According to PBEsol, Si: silicon with 1 B added and 3 Si removed, structure 5f54f8 has an energy change from the start of -1.48 eV.